r2SCAN gives the (0001) surface plane of alpha-scandium a non-dissociative H$_{2}$O adsorption energy with the r2SCAN functional of -0.74 eV. r2SCAN predicts that the (111) surface of Cu3AsS4 in P-43m has a non-dissociative H$_{2}$O adsorption energy with the r2SCAN functional of -0.27 eV. r2SCAN gives the (10$\bar{1}$1) surface plane of Ca-Fe-Ni compound Ca$_{2}$Fe$_{2}$Ni$_{15}$ in R$\bar{3}$m a non-dissociative H$_{2}$O adsorption energy with the r2SCAN functional of -0.87 eV. r2SCAN predicts that the (0001) surface of CaHf3N4 in P63/mmc has a non-dissociative H$_{2}$O adsorption energy with the r2SCAN functional of -1.17 eV. r2SCAN predicts that the (221) surface of Zr8N7 in C2/m has a non-dissociative H$_{2}$O adsorption energy with the r2SCAN functional of -0.74 eV. r2SCAN predicts that the (10$\bar{1}$0) surface plane of 211 MAX phase chromium aluminium carbide has a non-dissociative H$_{2}$O adsorption energy with the r2SCAN functional of -0.64 eV. r2SCAN predicts that the (010) surface of Sm2Cu2Tl in Cmmm has a non-dissociative H$_{2}$O adsorption energy with the r2SCAN functional of -0.78 eV. r2SCAN predicts that the (0 1 0) surface plane of La$_{5}$Bi$_{4}$Te (lanthanum bismuth telluride) in Immm has a non-dissociative H$_{2}$O adsorption energy with the r2SCAN functional of -0.77 eV.